Task: estimate the r2SCAN, Reuss's bound at 300 K result for MnP-type PtGe.
Answer: r2SCAN Reuss-averaged bulk modulus at 300 K 150.1 GPa

Task: estimate the the study of a defect in DD-RSH-CAM (with r2SCAN+rVV10's lattice and size correction) result for Ag on Sn's site in Ag2BeSnSe4 (space group I-42m).
Answer: defect acceptor ionization energy E$_{A}$ − E$_{V}$ from DD-RSH-CAM 0.63 eV and min(E$_{T}$ − E$_{V}$, E$_{C}$ − E$_{T}$) for the deepest defect level in DD-RSH-CAM 0.34 eV